Q: What does r2SCAN on HSE06 geometries give for La on Hf's site in HfO2 (space group Pca21) (charge +2, spin 3/2, about C1 symmetry) (remark: a lower, rearranged state exists; the ground state is unsure; the defect's images may have set the spin's place; the electron may be partly the host's own)?
A: The spin population summed over all Hf atoms is -0.09 electrons, the spin population summed over all La atoms is 0.05 electrons and the spin population summed over all O atoms is 3.05 electrons.